Computed values

Formula & Space group & Theory & Result \\
\hline
Ti3TaNb & C2/m & r2SCAN & mean Ti Bader volume 14.1 Å^3; mean Ta Bader volume 22.9 Å^3; mean Nb Bader volume 22.8 Å^3 \\
C₂H₉N₂O₅PTi & #14 & r²SCAN+U+rVV10 & mean N Bader volume 12.6 Å^3; mean H Bader volume 4.0 Å^3; mean Ti Bader volume 7.0 Å^3; mean C Bader volume 7.5 Å^3; mean P Bader volume 2.8 Å^3; mean O Bader volume 15.2 Å^3 \\
Sc3Ag2Ga4 & C2/m & r2SCAN & mean Sc Bader volume 12.0 Å^3; mean Ag Bader volume 23.4 Å^3; mean Ga Bader volume 20.3 Å^3 \\
LiPaBr6 & C2 & r²SCAN+rVV10 & mean Li Bader volume 3.9 Å^3; mean Pa Bader volume 18.8 Å^3; mean Br Bader volume 37.9 Å^3 \\
Hf2 Pt9 V1 & #123 & r2SCAN & mean Hf Bader volume 11.3 Å^3; mean V Bader volume 9.5 Å^3; mean Pt Bader volume 17.4 Å^3 \\
Ru2 Ta2 Zr1 & #63 & r2SCAN & mean Zr Bader volume 13.0 Å^3; mean Ta Bader volume 15.8 Å^3; mean Ru Bader volume 19.7 Å^3 \\
Li3 Pa1 Pu2 Se6 & #12 & r2SCAN & mean Li Bader volume 4.2 Å^3; mean Pa Bader volume 21.4 Å^3; mean Pu Bader volume 22.1 Å^3; mean Se Bader volume 36.1 Å^3 \\
Ni2 P3 Zr2 & #12 & r2SCAN & mean Zr Bader volume 13.2 Å^3; mean Ni Bader volume 11.7 Å^3; mean P Bader volume 18.6 Å^3 \\
As1 Ni1 Zr1 & #62 & r2SCAN & mean Zr Bader volume 14.1 Å^3; mean Ni Bader volume 13.0 Å^3; mean As Bader volume 18.9 Å^3 \\
B4 Ca1 W1 & #55 & r2SCAN & mean Ca Bader volume 10.9 Å^3; mean W Bader volume 13.6 Å^3; mean B Bader volume 9.7 Å^3 \\
Cu2 Mn1 S3 Se1 Sn1 & #8 & r2SCAN & mean Cu Bader volume 14.3 Å^3; mean Mn Bader volume 14.3 Å^3; mean Sn Bader volume 19.4 Å^3; mean Se Bader volume 29.4 Å^3; mean S Bader volume 25.7 Å^3 \\
VPd9In2 & P4/mmm & r2SCAN & mean V Bader volume 10.1 Å^3; mean Pd Bader volume 16.3 Å^3; mean In Bader volume 14.6 Å^3 \\
Ag1 La2 Rh4 Sb3 & #115 & r2SCAN & mean La Bader volume 22.0 Å^3; mean Rh Bader volume 20.9 Å^3; mean Ag Bader volume 18.3 Å^3; mean Sb Bader volume 22.2 Å^3 \\
ScMg2Zr2 & I4/mmm & r2SCAN & mean Sc Bader volume 14.3 Å^3; mean Mg Bader volume 14.1 Å^3; mean Zr Bader volume 35.8 Å^3 \\
Mg1 Na2 Po2 & #72 & r²SCAN+rVV10 & mean Na Bader volume 11.3 Å^3; mean Mg Bader volume 7.7 Å^3; mean Po Bader volume 66.4 Å^3 \\
FeSi64 & P-43m & r2SCAN & mean Fe Bader volume 12.6 Å^3; mean Si Bader volume 20.0 Å^3 \\